First-principles data

ωB97M-V/SMD//B3LYP-D4 predicts that the first transition state of Ge-O bond breaking in the wet etching of GeO$_2$ by aqueous HF$_2$⁻ (cluster model Ge(OH)$_3$-OGe(OH)$_3$) (no further explicit waters, etchant at 1 mol/L, associative path; at this point: Ge-F forms) has a Wiberg bond order (WBO) of the germanium–oxygen bond to the leaving group of 0.71, a net atomic charge of the germanium centre from intrinsic atomic orbitals of 1.75 e, a leaving O atom charge (IAO) of -0.94 e and a Wiberg bond index (WBI) for the incipient Ge–F bond of 0.20.
rev-vdW-DF2 gives the band of the symmetric C-H stretch of CH3 bonded to Si (one mode per cell) at the reacting site after the step SiH3CH3(g) → SiH2CH3* + H* (at the two atoms of one dimer (bare Si and bare Si)) on bare Si$_{0.25}$Ge$_{0.75}$(001)-2×1 (2.5 nm² cell) (remark: not checked against measurements; the product may have lower forms) an integrated IR absorption intensity per cell, polarised along the surface normal of 0.0 km/mol.
r²SCAN+rVV10 predicts that a C atom (in C6H18HfN3; bonded to 3 H and N; one of 6 alike) of the adsorbed product of the step N-H* + Hf(NMe2)4 → N-Hf(NMe2)3* + HNMe2 on θ-TaN(0001), with a full layer of NH in the places of the next N (coverage 1.12 per nm²) (remark: an idealized termination; the program warned about the relaxation's electronic state; the product may have lower forms) has a shortest C–H bond length of 1.09 Å, a d$_{max}$(C–H) of 1.11 Å, an internuclear distance of the carbon-nitrogen bond of 1.45 Å and a height relative to the topmost heavy atom of the surface before adsorption of 3.5 Å.
B3LYP-D4/C-PCM gives the AlN model cluster AlCl2(H2O)-NH2 at the second intermediate of its aluminum–nitrogen bond cleavage by H3PO4 in aqueous medium (3 further explicit waters, etchant at 1 mol/L, a path on which the metal first binds the new group; at this point: with the bond whole and a new group other than water on the metal) an Al–N distance to the leaving group of 2.020 Å.
rev-vdW-DF2 predicts that the elementary step CH$_3$CH(CH$_3$)OH* → CH$_3$CH(CH$_3$)O* + H* on the Ir(111) surface precovered by 2.5 Me-amd nm⁻² (1.61 nm² cell, Me-amd: N,N'-dimethylacetamidinate) (remark: this method missed its lab check on clean surfaces' barriers; any barrier to entering the layer is left out) has a TS energy vs. gas-phase reactant of -0.08 eV.
binary-encounter-Bethe (BEB) theory on G0W0 levels//ωB97X-D3(BJ) gives gaseous SeMe(SH) (name: methyl(sulfanyl)selenium) (remark: not checked against measurements) an electron collisional ionisation rate coefficient in a Maxwellian plasma with kT_e = 2 eV of 5.8e-16 m³/s, an electron collisional ionisation rate coefficient in a Maxwellian plasma with kT_e = 3 eV of 4e-15 m³/s, an electron collisional ionisation rate coefficient in a Maxwellian plasma with kT_e = 5 eV of 2.2e-14 m³/s and an electron collisional ionisation rate coefficient in a Maxwellian plasma with kT_e = 10 eV of 1e-13 m³/s.
dielectric-dependent r²SCAN hybrid on r²SCAN geometries gives substitutional Si on the P site at the P-core 30° Shockley partial in cubic aluminum monophosphide in F$\bar{4}$3m, #216 (Burgers vector 1/6⟨112⟩, line along ⟨110⟩, glide plane (111), core structure: glide set, with its core atoms paired along the line, one defect per 15.5 Å of line) (remark: the same calculation in r2SCAN missed its lab check in Si; includes the potential of a charged line, which depends on the cell) an E$_b$ to the dislocation (q = -1, E$_b$ > 0 attractive) of 1.18 eV.
transition-state theory on HSE06-D3(BJ)//r²SCAN+rVV10 with a ωB97M-V cluster correction predicts that the etch step (*Si)2(*SiH)Si(NH2) + HF(g) + HF(g) → (*Si)(*SiH)SiF(NH2) + *SiH + HF(g) (HF breaking the Si-Si back bond, with a second HF as the proton's relay) on NH$_2$/H-terminated Si(100)-(2×1) (one of each per dimer, all NH$_2$ on one side of the row) (1.18 nm² cell) (remark: r2SCAN+rVV10 missed its lab check on barriers; a higher saddle may lie on the way; a lower path may exist; the relay never takes the proton) has a log₁₀ of the surface reaction rate constant k (s⁻¹) from the adsorbed state at 25 °C of -22.6, a log₁₀ of the surface reaction rate constant k (s⁻¹) from the adsorbed state at 250 °C of -6.8 and a log₁₀ of the surface reaction rate constant k (s⁻¹) from the adsorbed state at 600 °C of 1.7.
transition-state theory on HSE06-D3(BJ)//r²SCAN+rVV10 gives the etch step (*Ge)SiBr3 + HF(g) → *GeH + SiBr3F(g) (HF breaking the last Si-Ge back bond) on H-Ge(111) surface with each top Ge atom singly terminated (1.25 nm² cell) (remark: r2SCAN+rVV10 missed its lab check on barriers) a log₁₀[r(1 Torr, 25 °C)/s⁻¹] for reaction from the gas phase (r per free site) of -27.3, a log₁₀[r(1 Torr, 250 °C)/s⁻¹] for reaction from the gas phase (r per free site) of -14.5, a log₁₀[r(1 Torr, 600 °C)/s⁻¹] for reaction from the gas phase (r per free site) of -7.5, a log₁₀ of the surface reaction rate constant k (s⁻¹) from the adsorbed state at 25 °C of -21.4 and a log₁₀ of the surface reaction rate constant k (s⁻¹) from the adsorbed state at 250 °C of -7.4.
transition-state theory on rev-vdW-DF2//r²SCAN+rVV10 predicts that the etch step *NH + HF(g) → F (on 1 Ti) + *NH-H (HF splitting its H-F bond) on TiN(111), with a full layer of NH in the places of the next N (0.93 nm² cell) (remark: not checked against measurements; a lower path may exist; a surface atom is also pulled from its site) has a log10 of the rate of passing over the activation barrier in s⁻¹ per available site, gas reactant at 1 Torr, 25 °C of -4.5, a log10 of the rate of passing over the activation barrier in s⁻¹ per available site, gas reactant at 1 Torr, 250 °C of -1.5, a log10 of the rate of passing over the activation barrier in s⁻¹ per available site, gas reactant at 1 Torr, 600 °C of 0.1, a log10 k (k in s⁻¹) at 25 °C, starting from the adsorbed state of -1.0, a log10 k (k in s⁻¹) at 250 °C, starting from the adsorbed state of 4.7 and a log10 k (k in s⁻¹) at 600 °C, starting from the adsorbed state of 7.6.
HSE06 gives an O vacancy with added NH near the interface of Al2SiO5 on GaN(0001) (0.8 Å into the amorphous Al2SiO5 from interface 1, the Ga face, (0001), of GaN against Al2SiO5) (remark: one site in one model; shallow levels aren't counted) a thermodynamically stable charge state for E$_F$ at the GaN valence band maximum of 2 e and an equilibrium charge state with E$_F$ at the conduction band edge of GaN of 0.00 e.
r²SCAN on r²SCAN+rVV10 geometries predicts that an Al atom (in C2H6AlO; bonded to O and C, and to 2 O of the surface) of the adsorbed product of the step O-AlEt2* + H2O → O-AlEt(OH)* + C2H6 (earlier: AlEt3 monomer binds at O-H and loses Et as C2H6) on (0001) face of hexagonal-phase La$_2$O$_3$ after hydroxylation, with OH at an areal density of 10.0 nm⁻² (coverage 0.83 per nm²) (remark: one of several forms of this termination; the surface is metastable, as it has a lower form; the product may have lower forms) has a ground-state Bader charge of Al of 2.41 e.
harmonic transition-state theory on RPBE//rev-vdW-DF2 predicts that the elementary step CH$_3$CH(CH$_2$)CH$_3$* → CH$_3$C(CH$_2$)CH$_3$* + H* on the Al/Cu-terminated η2-CuAl(001) surface, with cell axes ordered b < c < a (remark: the barrier may be too low, as DFT didn't follow the whole path) has a log10(k$_f$/s⁻¹) at 200 °C of 3.1, a log10(k$_f$/s⁻¹) at 300 °C of 4.9, a log10(k$_f$/s⁻¹) at 400 °C of 6.1 and a log10 of the reverse reaction rate per site in s⁻¹ at unit coverages and 300 °C of 8.5.
HSE06 gives H_i near the amorphous-SiO$_2$/β-Ga$_2$O$_3$($\bar{2}$01) heterointerface (1.5 Å into the amorphous SiO2 from interface 2, bonded to 1 O at charge +1, bonded to 1 Ga at charge -1, Fermi level at the VBM of β-Ga2O3, against H2 molecules) (remark: one site in one model; the H stays a proton, with its electrons on the stack's own atoms; not checked against measurements) a formation energy of the defect with charge q = 0 of 1.11 eV.
PBEsol gives Cr at the Rh/β-Si$_3$N$_4$ coincidence phase boundary, (111) plane of Rh against (0001) plane of β-Si$_3$N$_4$ (one solute atom per 1.56 nm², matched at 25:3 surface cells, rotated by 30°, Si3N4 strained by 2% and 2%) (remark: not checked against measurements; an idealized interface, with no sites tried inside the Si3N4) an E$_{seg}$ at the most favorable segregation site, relative to a substitutional site in bulk Rh (negative if bound) of -0.11 eV.
PBEsol on HSE06 geometries predicts that a nearest-neighbor $\mathrm{Ga_{Si}}$–$\mathrm{Mg_{Si}}$ pair in 4H-carborundum in P6$_3$mc, #186 (4H polytype, charge 0, spin 3/2, on the hexagonal site of Si and the quasi-cubic site of Si, about Cs symmetry, nucleus: Si with 4 C at 1.85 to 1.88 Å, 5.02 Å from the atom with the most spin, mean of 2 alike) (remark: the isotropic part lacks core polarization) has a ²⁹Si Fermi contact term of 5.80 MHz and an axial spin-dipolar term b of the ²⁹Si A-tensor (A∥ = a$_{iso}$ + 2b) of -0.30 MHz.